Simulation summary

- zinc blende SiGe: GFN1-xTB (tight binding) bulk modulus B0 76 GPa
- rock salt zirconium monoxide: MACE-MPA-0 (machine-learned potential) bulk modulus B0 280 GPa
- Mg3CdN2I2 (space group Cmm2): GGA-PBEsol bulk modulus B0 56 GPa
- Al2PAs (space group P-4m2): GFN1-xTB (tight binding) bulk modulus B0 69 GPa
- CsCl-type LiPd (space group Pm-3m): GGA-PBE bulk modulus B0 74 GPa
- Sr2TiHfO6 (space group P4mm): MACE-MPA-0 (machine-learned potential) bulk modulus B0 135 GPa
- MgHgS2 (space group R3m): GGA-PBEsol bulk modulus B0 59 GPa
- half-Heusler TaFeSb: r²SCAN bulk modulus B0 190 GPa
- NbTi3Si2Ge2 (space group Pm): PET-MAD-S 1.6 (machine-learned potential) bulk modulus B0 121 GPa
- BiSbS3 (space group C2/m): PBE+D3(BJ) bulk modulus B0 37 GPa
- Y2PbSnO6 (space group R-3): MACE-MPA-0 (machine-learned potential) bulk modulus B0 105 GPa
- PdAgSn2Al2 (space group P-6m2): PET-OMat-S (machine-learned potential) bulk modulus B0 65 GPa
- TaW7 (space group Cmmm): EAM (force field) bulk modulus B0 293 GPa
- CrTiCN (space group P4/mmm): MACE-MPA-0 (machine-learned potential) bulk modulus B0 254 GPa
- lutetium tantalate (LuTaO4) (space group P2_1): MACE-MPA-0 (machine-learned potential) bulk modulus B0 191 GPa
- SnSiC2 (space group R3m): PET-OMAD-S (machine-learned potential) bulk modulus B0 143 GPa